Computed values

* breaking of the Zn-Se bond in a cluster model of ZnSe, Zn(OH)(H₂O)₂-SeH, on reaction with H₃PO₄ in the aqueous phase, microsolvated by 3 extra waters, 1 mol/L etchant, metal binds the entering ligand first: ωB97M-V/SMD//B3LYP-D4 (remark: this method missed its lab check; the change with temperature is unreliable; the metal has fewer neighbors than in many solids, so may react far more easily than its film; the metal may hold too few waters; ωB97M-V's barriers on metals are below measured ones) ΔG‡(80 °C, largest rise from reactants or any earlier minimum) 46.8 kJ/mol, log10 of the per-bond transition state theory rate in s⁻¹ at 80 °C in 1 M etchant 5.9, ΔG‡(160 °C, largest rise from reactants or any earlier minimum) 46.3 kJ/mol, log10 of the per-bond transition state theory rate in s⁻¹ at 160 °C in 1 M etchant 7.4